Calculated properties

Compound, Case, Theory, Remark, O 1s XPS binding energy shift (initial-state approximation) referenced to the mean of all O sites in the defect-free film [eV], "O 1s binding energy shift in the initial-state approximation, relative to the same atom without the defect [eV]"
"InGaZnO4 (amorphous, quench rate = 270 K/ps)", "O atom (bonded to 2 In and 1 Ga; to 3 In and 1 Ga without the defect; 3.72 Å from the defect) at an O vacancy holding two H (charge +2; as one H on metal and a hydroxyl; the missing O was bonded to 1 In, 1 Ga and 2 Zn; nearest metals Ga at 1.8 Å, Zn at 2.1 Å, In at 2.3 Å, Zn at 2.5 Å and Zn at 3.3 Å)", r2SCAN, "not checked against measurements; a learned potential made the glass; without the cell's charged background, about 0.2 eV higher per unit of positive charge; with the core hole its sign may differ", 0.12, 0.12